Computed values

r2SCAN meta-GGA gives Ag$_2$HgSiTe$_4$ [I-42m] an electron-phonon coupling λ with 0.05 holes per atom in r2SCAN of 0.33, a logarithmic mean energy of the phonons that couple with 0.05 holes per atom in r2SCAN of 6.0 meV, a superconducting temperature by anisotropic theory with 0.05 holes per atom in r2SCAN of 0.0 K and a superconducting temperature with 0.05 holes per atom in r2SCAN of 0.0 K. r2SCAN meta-GGA gives Cu2In2Se3S [C2] an electron-phonon coupling λ with 0.05 holes per atom in r2SCAN of 0.12, a logarithmic mean energy of the phonons that couple with 0.05 holes per atom in r2SCAN of 9.2 meV, a superconducting temperature by anisotropic theory with 0.05 holes per atom in r2SCAN of 0.0 K and a superconducting temperature with 0.05 holes per atom in r2SCAN of 0.0 K.